compound & space group & theory & remark & magnetization M [μB/atom] \\
\hline
Ni2K2TeO6 & C2/m, #12 & r²SCAN+U & - & 0.00 \\
BiSbTeSe2 & R3m, #160 & r²SCAN+rVV10 & - & 0.00 \\
Al2Cu2Te3S & C2, #5 & hybrid DFT (HSE06) & - & 0.00 \\
Ga2GeS & I-42d, #122 & HSE06+D3 & - & 0.00 \\
Mn2VO5 & Pnma & r²SCAN+rVV10 & the magnetic order is undecided & 0.12 \\
Cr8SrBa7F40 & P1, #1 & r²SCAN+U & the magnetic order is undecided & 0.00 \\
Ga5Zn3La2 & P-4m2, #115 & DFT (r2SCAN) & - & 0.00 \\
K3BiTe3 & P213 & DFT (r2SCAN) & - & 0.00 \\
Ir6Sr4O19 & I23, #197 & DFT (r2SCAN) & - & 0.00 \\
spinel CdY2Se4 & - & DFT (r2SCAN) & - & 0.00 \\
CrHg15Cu32O64 & I-4, #82 & r²SCAN+U & the magnetic order is undecided & 0.03 \\
CaNH & I4mm & DFT (r2SCAN) & - & 0.00 \\
ZnCu2SiTe3S & Cm, #8 & hybrid DFT (HSE06) & - & 0.00 \\
BeCa7Ge16O40 & P1, #1 & hybrid DFT (HSE06) & - & 0.00 \\
In2TiHf3C2 & P3m1, #156 & DFT (r2SCAN) & - & 0.00 \\
Pb3NiLu5 & P-62m, #189 & r²SCAN+rVV10 & - & 0.00 \\
OsZrAs & F-43m, #216 & DFT (r2SCAN) & - & 0.00 \\
Nb6NiLi5O18 & P1, #1 & DFT (r2SCAN) & - & 0.03 \\
monoclinic SnK2Cl6 & - & DFT (r2SCAN) & - & 0.00 \\
Rh3S8 & R-3, #148 & DFT (r2SCAN) & - & 0.00 \\
PtZn24Ca7O32 & P1, #1 & B3LYP & - & 0.00 \\
BiHf2 & C2/m, #12 & r²SCAN+rVV10 & - & 0.00 \\
Li2CaSiO4 & Pmn21 & r²SCAN+rVV10 & - & 0.00 \\
NbAgK2S4 & Fddd, #70 & r²SCAN+rVV10 & - & 0.00 \\